otherwise hydrogen-covered silicon (110) face, band of the Ge-H stretch of GeH2 bonded to Ge and Si (2 modes per cell) at the reacting site after the step Ge2H6(g) → Ge2H5* + H* (at two bonded surface atoms (bare Si and bare Si)), lateral cell size 1.3 nm² by r2SCAN+rVV10 (remark: the product may have lower forms) => harmonic wave number of the lowest-energy mode in the band 2102 cm⁻¹, highest harmonic frequency in the band 2134 cm⁻¹
Si(001) 2x1 (rest of the surface covered with H), reaction Ga(CH3)2* + H* → GaCH3* + CH4(g) (elimination from an adsorbed fragment; the group's CH3 leaves with the other site's H) at the two atoms of one dimer (Ge-Ga(CH3)2 and Ge-H), periodic cell with a 2.36 nm² cross section by r2SCAN+rVV10 (remark: its k-points omit Γ, so the gap may be too wide) => vacuum-aligned highest occupied eigenvalue of the initial slab -5.20 eV, lowest unoccupied orbital energy of the unreacted slab on the vacuum scale -3.21 eV, top of the slab's occupied states referenced to vacuum after the step once any gaseous product has left -4.83 eV
reaction Ni(tmeda)Cl2* → NiCl2* + tmeda* on Al/Ni-terminated NiAl(110) precovered with 21.9 Ni per nm², 1.64 nm² cell, tmeda: tetramethylethylenediamine by r2SCAN+rVV10//rev-vdW-DF2 (remark: the same calculation in rev-vdW-DF2 missed its lab check on clean surfaces' barriers; may include the slab's own magnetism; the path may rise further; only an estimate, as no saddle converged; may be bound too weakly, as this method favours another spin; the top lies below the separated reactants or products) => apparent activation barrier, referenced to the gas-phase reactant -2.45 eV
pristine (111) facet of Ir, ordered monolayer of the phosphonic acid C6H7O3P (R-PO(OH)2 → RPO3* + H2, R = phenyl), coverage 3.93 molecules nm⁻², 2 per surface cell by rev-vdW-DF2 => mean number of adsorbate–substrate bonds 3 per molecule, average distance from the adsorbate's O to the surface Ir atoms it is bonded to 2.07 angstrom